{"formula": "amorphous oxide of In and Zn in the atomic ratio 1:3", "case": "O atom (bonded to 1 In and 3 Zn; 3.63 Å from the defect) at interstitial H (charge +1; as a hydroxyl; nearest metals Zn at 2.2 Å, Zn at 2.5 Å, In at 2.7 Å, In at 2.8 Å and Zn at 2.8 Å)", "xc": "DFT (r2SCAN)", "remark": "such values missed their lab check; a learned potential made the glass", "oxygen-17 quadrupolar coupling C_Q [MHz]": 3.59, "asymmetry parameter of the nuclear quadrupole interaction": 0.12}
{"formula": "amorphous oxide of Ga and Zn in the atomic ratio 2:1", "case": "O atom (bonded to 2 Ga and 1 Zn; 2.93 Å from the defect) at interstitial H (charge -1; as H on metal; nearest metals Zn at 1.7 Å, Zn at 1.7 Å, Ga at 2.5 Å, Ga at 3.1 Å and Ga at 3.3 Å)", "xc": "DFT (r2SCAN)", "remark": "such values missed their lab check; a learned potential made the glass; usually not the lowest form at this charge; includes a lasting rearrangement of the glass", "oxygen-17 quadrupolar coupling C_Q [MHz]": 5.40, "asymmetry parameter of the nuclear quadrupole interaction": 0.38}
{"formula": "amorphous In-Ga-Zn oxide (In:Ga:Zn = 2:1:2)", "case": "O atom (bonded to 2 In and 2 Zn at 1.97 to 2.18 Å), defect-free, quenched sample 7", "xc": "HSE06 on r²SCAN geometries", "remark": "such values missed their lab check; a learned potential made the glass", "oxygen-17 quadrupolar coupling C_Q [MHz]": -1.94}
{"formula": "a-InGaZnO (In:Ga:Zn = 1:3:2)", "case": "O atom (bonded to 1 In and 3 Zn; 3.33 Å from the defect) at interstitial H (charge +1; as a hydroxyl; nearest metals Ga at 2.4 Å, Zn at 2.6 Å, In at 3.0 Å, Ga at 3.1 Å and Zn at 3.3 Å)", "xc": "DFT (r2SCAN)", "remark": "such values missed their lab check; a learned potential made the glass", "oxygen-17 quadrupolar coupling C_Q [MHz]": -2.35, "asymmetry parameter of the nuclear quadrupole interaction": 0.62}
{"formula": "amorphous In-Ga-Zn oxide (In:Ga:Zn = 3:2:1)", "case": "O atom (bonded to 3 In and 1 Ga; 2.83 Å from the defect) at interstitial H (charge -1; as a hydroxyl; nearest metals In at 2.6 Å, In at 2.6 Å, Ga at 2.7 Å, In at 2.7 Å and Ga at 3.0 Å)", "xc": "LAK on r²SCAN geometries", "remark": "such values missed their lab check; a learned potential made the glass; it may ionize in a larger cell; metals trap two of the electrons, and in HSE06 such forms are almost never as stable as charge +1", "oxygen-17 quadrupolar coupling C_Q [MHz]": 1.86}
{"formula": "a-InGaZnO (In:Ga:Zn = 2:3:1)", "case": "O atom (bonded to 3 Ga; to 1 In and 3 Ga without the defect; 3.18 Å from the defect) at an O vacancy (charge +2; the missing O was bonded to 1 In and 2 Ga; nearest metals Ga at 2.3 Å, Ga at 2.4 Å, In at 2.6 Å, Zn at 2.8 Å and Ga at 3.1 Å)", "xc": "DFT (r2SCAN)", "remark": "such values missed their lab check; a learned potential made the glass; includes a lasting rearrangement of the glass", "oxygen-17 quadrupolar coupling C_Q [MHz]": 4.07, "asymmetry parameter of the nuclear quadrupole interaction": 0.11}
{"formula": "amorphous InGaZnO4 (cooled at 3 K/ps)", "case": "O atom (neighbours Ga at 1.81 Å (which has 5 O), Ga at 1.83 Å (3 O), In at 2.17 Å (5 O); 3.46 Å from the defect) at an O vacancy holding one H (charge -1; as H on metal; the missing O was bonded to 3 Ga; nearest metals Ga at 1.7 Å, Ga at 2.0 Å, Ga at 2.2 Å, Ga at 3.0 Å and Zn at 3.3 Å)", "xc": "DFT (r2SCAN)", "remark": "such values missed their lab check; a learned potential made the glass; metals trap two of the electrons, and in HSE06 such forms are almost never as stable as charge +1", "oxygen-17 quadrupolar coupling C_Q [MHz]": 4.06, "asymmetry parameter of the nuclear quadrupole interaction": 0.57}
{"formula": "a-InGaZnO (In:Ga:Zn = 5:1:3)", "case": "O atom (bonded to 3 In and 1 Ga; 3.42 Å from the defect) at an O vacancy holding one H (charge -1; as H on metal; the missing O was bonded to 2 In and 2 Zn; nearest metals In at 1.6 Å, In at 2.0 Å, Zn at 2.1 Å, Zn at 3.2 Å and Zn at 3.5 Å)", "xc": "DFT (r2SCAN)", "remark": "such values missed their lab check; a learned potential made the glass; metals trap two of the electrons, and in HSE06 such forms are almost never as stable as charge +1", "oxygen-17 quadrupolar coupling C_Q [MHz]": -2.76, "asymmetry parameter of the nuclear quadrupole interaction": 0.28}